Calculated properties

We ran ωB97M-V//r2SCAN+rVV10 on the reaction [C4H10O3P]* + Mo(CO)6 → [C4H10O3P]Mo(CO)5* + CO at a full inhibitor layer of butylphosphonic acid (bound by BuPO3H2 + OH* → PC4H10O3* + H2O; 3.4 per nm²) on amorphous SiO2 film surface with an areal OH density of 4.1/nm² (1.45 nm² cell) (remark: not checked against measurements; an unconfirmed saddle; one patch of a glass that a learned potential made; the slab has a lower form) and found that its transition-state energy (relative to the separated reactants) is 0.48 eV and its activation barrier (from the adsorbed state) is 1.37 eV.